ordered AlSe0.75S0.25 (P3m1) / optB88-vdW / m_e*: 0.68 m_0
GeTiO4 (F-43m) / DFT (PBEsol) / m_e*: 4.28 m_0
ZrGeO4 (P4/nbm) / DFT (PBEsol) (remark: doubtful) / m_h* (harmonic average over directions): 2.416 m_0 / G_VRH: 67.87 GPa / Hill-averaged Young's modulus: 185.8 GPa / ν (Hill average): 0.369 / polycrystalline longitudinal elastic wave velocity v_l: 7.291 km s⁻¹ / aggregate shear-wave velocity V_S: 3.322 km s⁻¹
NaReO4 (sodium perrhenate) (I41/a), (001)-plane biaxial strain: +3.6%, cell clamped out of plane / DFT (PBEsol) (remark: without LO-TO splitting) / ω_max(Γ): 959 cm^-1
Ba2ZrPbO6 (Fm-3m), +0.75% (111) biaxial strain / r2SCAN meta-GGA / calculated lowest direct bandgap: 2.672 eV
RbAgF3 (Pm-3m), starting from the I4/mcm structure / DFT (PBE) / bulk modulus: 56 GPa
CdI2-type hafnium disulfide / optB88-vdW / atomic volume: 22.3 Å³/atom
CdI2-type hafnium diselenide, [11-20] axis strained uniaxially by -1% / DFT-LDA / atomic volume: 23.1 Å³/atom
ordered Ge0.9375Si0.0625 (Pm), [010] axis strained uniaxially by -4.5% / DFT (PBEsol) / largest Si–ligand distance in the first coordination shell: 2.424 Å / mean transverse strain ε_trans: 0.994 %
InBN2 (P3m1) / DFT-LDA / calculated lowest direct bandgap: 0.901 eV
YVSe4 (P3m1) / PBE+D3(BJ) (remark: doubtful) / mass per unit volume: 5.557 g/cc / average distance from each atom to its closest neighbor: 2.656 Å / lattice parameter along the a axis: 3.592 Å / unit-cell edge length c: 12.19 Å / avg. NN distance at the Y site (6 neighbors): 2.779 Å
ordered InSb0.5As0.5 (P-4m2), P-4m2 chemical order, 67% hetero-pairs / DFT (PBE) / energy relative to the ordered Pmm2 structure: 2.245 meV per atom